Simulation summary

r2SCAN with spin–orbit coupling predicts that hole carriers in RuSi2 (Cmce) (remark: The undoped crystal's own electrons and holes change the coefficient by 10 μV/K or more up to 10¹⁸ per cm³ at 900 K, and the second set's often at heavier doping and lower temperature too. Those values hang on the gap, and on giving electrons and holes the same relaxation time. HSE06 gives these bands a gap of 1.13 eV) has a highest power factor over relaxation time (300 K) of 12 ×10¹⁰ W/(m K² s), a highest power factor over relaxation time (600 K) of 27 ×10¹⁰ W/(m K² s) and a highest power factor over relaxation time (900 K) of 37 ×10¹⁰ W/(m K² s).
DFT-r2SCAN predicts that BaS4Sc2 (Pnma) (at a temperature of 600 K) has a frequency below which heat is carried in 100 nm grains (50%) of 64 cm-1 and a frequency below which heat is carried in 100 nm grains (90%) of 194 cm-1.
DFT-r2SCAN gives inverse spinel MgGa2O4 (Imma) an energy above hull of 6 meV/atom, a cohesive energy of 5.07 eV/atom and a density of 5.35 g/cm³. When MgGa2O4 (spinel, Fd-3m) is measured, the density is 5.298 g/cm³ (X-ray density).
r2SCAN+rVV10 gives AlGaMnSe4 (I-4) (at a temperature of 600 K) a lattice thermal conductivity within one 100 nm grain (a) of 1.9 W/(m K), a lattice thermal conductivity within one 100 nm grain (b) of 1.9 W/(m K) and a lattice thermal conductivity within one 100 nm grain (c) of 2.5 W/(m K).